DFT results

crystal, symmetry, system, theory, remark, result
clean (0001) surface of ruthenium, -, "C atom (in C4H4S; bonded to H and C, and to 3 Ru of the surface) of reacted thiophene (rearranged), adsorption density 0.99 nm⁻²", r2SCAN+rVV10, other products may be lower, bonded C–H distance 1.16 Å; d(C–C) 1.43 Å; min. C-Ru bond length (to surface) 2.05 Å; longest C–Ru bond length to the surface 2.16 Å; vertical offset Δz from the highest non-H atom of the pre-adsorption surface 1.4 Å
O_i in a-In-Ga-O (In:Ga = 1:1), -, "at a site where it rests at charge 0 as a peroxide ion, with O bonded to In at 2.24 Å, In at 2.39 Å, In at 2.63 Å, and O bonded to In at 2.13 Å, In at 2.17 Å, Ga at 2.34 Å, Fermi level at the conduction band minimum, against ½O2", DD-PBE0, "a learned potential made the glass; not checked against measurements, and a related check on crystals missed; one site in one model", formation energy in charge state 0 1.05 eV; formation energy in charge state -2 -1.94 eV
"Br/Ge(100), coverage 9.4 Br nm⁻², adsorbed on the clean p(2×2) buckled-dimer reconstruction", -, "removal of one surface atom as GeBr4(g), 1.28 nm² supercell", HSE06//r2SCAN+rVV10, "not checked against measurements; a rebuilt layer, which a real surface needn't reach; an upper bound", "ΔE_removal at the most favorable site found, with any ligands drawn from the surface -0.59 eV"
alpha-quartz SiO2, P3221, "Zn on Si's site, charge -1, spin 1/2, about C2 symmetry, nucleus: Si with 4 O at 1.59 to 1.63 Å, 1.59 Å from the atom with the most spin, mean of 2 alike", HSE06, -, ∫(ρ↑ − ρ↓) dV over the atom's Voronoi cell 0.001 electrons; s-orbital spin population in the atom's PAW sphere -0.001 electrons; p contribution to the site's PAW-sphere spin magnetisation -0.001 electrons; d-projected spin magnetization within the atom's PAW sphere 0.002 electrons
gas-phase DEA reaction ScFCl2 + e⁻ → ScCl2 + F⁻, -, -, r2SCAN-D4//ωB97X-D3(BJ), not checked against measurements, "Eth (thermochemical, 0 K) 3.55 eV"
baddeleyite-type hafnium dioxide, -, "ruthenium-for-hafnium substitution, charge 0, spin 1, about C1 symmetry, nucleus: Hf with 7 O at 2.04 to 2.22 Å, 3.16 Å from the atom with the most spin", DD-PBE0 on HSE06 geometries, hardly checked against measurements for such a metal; the isotropic part lacks core polarization, Hf-177 isotropic HFCC 9.49 MHz; axial hyperfine constant b of hafnium-177 with A∥ = a + 2b 0.54 MHz
amorphous InGaZnO4, -, "In atom (bonded to 6 O; 3.66 Å from the defect) at an O vacancy holding one H (charge +1; as H on metal; the missing O was bonded to 2 Ga and 1 Zn; nearest metals Zn at 2.2 Å, Ga at 2.2 Å, Ga at 2.4 Å, Zn at 2.8 Å and Ga at 3.2 Å)", LAK on r2SCAN geometries, "such values missed their lab check, which had only other elements; a learned potential made the glass", C_Q (e²qQ/h) of ¹¹⁵In 196 MHz
fluorite AuAl2(110) roughened by 0.5 monolayer of its own atoms on random lattice sites, -, "mean over 2 configurations, 153 Å² surface unit cell", r²SCAN, not checked against measurements; the bare face reconstructs in this cell, fraction of reflected electrons with conserved in-plane wavevector 0.31; fraction of electrons reflected into a different band 0.46
molybdenum, "Im-3m, cubic", "chlorine interstitial, energetically preferred site, Cl with 4 neighboring Mo", r²SCAN, -, d_min(Cl-Mo) 2.17 Å; distance from Cl to the nearest ideal Mo lattice site 1.76 Å
the aqueous cleavage of the Si-N bond of Si(NHSiH3)2(OH)-NHSiH3 (a cluster model of silicon nitride) by OH⁻, -, "3 further explicit waters, etchant at 1 mol/L, associative path", ωB97M-V/SMD//B3LYP-D4, "this method missed its lab check; in ωB97M-V/SMD it lies below a neighboring minimum, so is no barrier from that side", "relative Gibbs energy of TS3 (Si-N scission, 25 °C, separated reactants = 0) 44.6 kJ/mol"
amorphous Zr2Al2O7, -, "reaction Zr-O + H2O → Zr-OH + H-O of one molecule with one Zr-O bond, at one 2.18 Å bond picked for a low transition state, with the attacked Zr bonded to 6 O, and the leaving O to 3 Zr at angles of 104° and 133° to the bond, in the product", r2SCAN+rVV10, a learned potential made the glass; other bonds change too; the attacked bond doesn't fully break, distance of the departing oxygen atom from the attacked zirconium atom 2.20 Å; r(Zr_attacked–O_molecule) 2.30 Å; distance between the attacking molecule's oxygen and the transferring hydrogen 3.54 Å; distance between the leaving-group oxygen and the transferring hydrogen 0.99 Å
antipolar orthorhombic (Pbca) HfO2 with Se on 6.25% of the anion sites, -, Hf32O60Se4 cell at its equilibrium lattice parameters, r2SCAN+rVV10, -, mean qB(Hf) 2.68 e; mean qB(O) -1.36 e; mean qB(Se) -1.04 e